First-principles data

Q: What does HSE06+D3(BJ) give for C10H8Br2Cl2P2Pt (P-1) (remark: doubtful)?
A: The directionally averaged hole effective mass (harmonic mean) is 2.679 m_e.

Q: What does SG4 give for orthorhombic Pb2Hg2S3Te (Amm2)?
A: The directionally averaged hole effective mass (harmonic mean) is 1.127 m_e.